## SrRuO₃/t-BaTiO₃ (P4mm)/SrRuO₃ (001) junction with RuO₂-terminated electrodes at zero bias (short circuit), 17 cation planes thick, ending in BaO, cubic perovskite SrRuO3 strained to fit the film, abrupt single-domain model, with Pb in place of all the outermost cations at its top interface, at the top electrode
r²SCAN+rVV10 results
remark: this method missed its lab check; sensitive to spin; a band edge is near the Fermi level in r2SCAN+rVV10, so carriers may spill into the film; includes any change in the interface's bonding
change in the electron barrier on polarization switching (pointing away from the electrode minus toward it): 0.57 eV
change in the electron barrier on polarization switching (pointing away from the electrode minus toward it, scaled to a thick film): 0.87 eV
effective screening length: 0.112 Å

## MFM capacitor at V = 0 (film: Pca21 Hf₀.₅Zr₀.₅O₂ (111), both electrodes: Ru (0001)), 6 cation planes thick, ordered alloy, hcp Ru strained to fit the film, abrupt single-domain model, polarization counted from cubic fluorite, with Y in place of all the outermost cations and 1/2 O removed for each outermost cation at its top interface, at the top electrode
PBEsol with a finer k-mesh on r²SCAN+rVV10 geometries results
remark: the same calculation in r2SCAN+rVV10 missed its lab check; includes any change in the interface's bonding
change in the electron barrier on polarization switching (pointing away from the electrode minus toward it): 0.45 eV

## a shorted capacitor of polar (Pca21) Hf0.5Zr0.5O2 (001) between W(110) electrodes, 8 cation planes thick, ordered alloy, bcc W strained to fit the film, abrupt single-domain model, polarization counted from cubic fluorite, with Ti in place of all the outermost cations at its top interface, at the top electrode
PBEsol on r²SCAN+rVV10 geometries results
remark: the same calculation in r2SCAN+rVV10 missed its lab check; includes any change in the interface's bonding
change in the electron barrier on polarization switching (pointing away from the electrode minus toward it): -0.13 eV

## a shorted capacitor of polar (Pca21) Hf0.5Zr0.5O2 (001) between Ti-ended TiN(111) electrodes, 8 cation planes thick, ordered alloy, rock-salt TiN strained to fit the film, abrupt single-domain model, polarization counted from cubic fluorite, with 1/2 O added for each outermost cation at its top interface, at the bottom electrode
PBEsol on r²SCAN+rVV10 geometries results
remark: the same calculation in r2SCAN+rVV10 missed its lab check; includes any change in the interface's bonding
change in the electron barrier on polarization switching (pointing away from the electrode minus toward it): 0.28 eV

## wurtzite Al₀.₆₇Sc₀.₃₃N(0001) film sandwiched between Ti-terminated TiN(111) electrodes under short-circuit conditions, 8 cation planes thick, ordered alloy with zigzag chains of the rarer cation, rock-salt TiN strained to fit the film, single domain, with 1/3 N added for each outermost cation at its top interface, at the bottom electrode
spin-polarized r²SCAN+rVV10 on geometries relaxed without spin results
remark: the same calculation in r2SCAN+rVV10 missed its lab check; the electrode is strained by up to 5.6%; an interface reacted; carriers spilled into the film in r2SCAN+rVV10, so barriers and fields reflect a pinned band edge, not the interface; includes any change in the interface's bonding
change in the electron barrier on polarization switching (pointing away from the electrode minus toward it): -1.14 eV

## short-circuited Al(111)/wurtzite Al₀.₆₇Sc₀.₃₃N(0001)/Al(111) capacitor, sharp-interface monodomain model, 16 cation planes, ordered supercell with zigzag minority-cation chains, Al (fcc, Fm-3m) strained to the film's in-plane cell
PBEsol with a finer k-mesh on r²SCAN+rVV10 geometries results
remark: the same calculation in r2SCAN+rVV10 missed its lab check; an electrode reconstructed; includes any change in the interface's bonding
change in the electron barrier on polarization switching (pointing away from the electrode minus toward it): -0.18 eV

## MFM capacitor at V = 0 (film: Pca21 Hf₀.₅Zr₀.₅O₂ (001), both electrodes: Mo (110)), 8 cation planes thick, ordered alloy, bcc Mo strained to fit the film, abrupt single-domain model, polarization counted from cubic fluorite, with 1/6 O added for each outermost cation at its top interface, at the bottom electrode
r²SCAN+rVV10 results
remark: this method missed its lab check; includes any change in the interface's bonding
change in the electron barrier on polarization switching (pointing away from the electrode minus toward it): 0.11 eV
change in the electron barrier on polarization switching (pointing away from the electrode minus toward it, scaled to a thick film): 0.11 eV
effective screening length: 0.009 Å

## a shorted capacitor of tetragonal (P4mm) PbTiO3 (001) between Pt(001) electrodes, 25 cation planes thick, ending in TiO2, fcc Pt strained to fit the film, abrupt single-domain model
r²SCAN+rVV10 results
remark: this method missed its lab check; includes any change in the interface's bonding
change in the electron barrier on polarization switching (pointing away from the electrode minus toward it): 0.45 eV
change in the electron barrier on polarization switching (pointing away from the electrode minus toward it, scaled to a thick film): 0.46 eV
effective screening length: 0.022 Å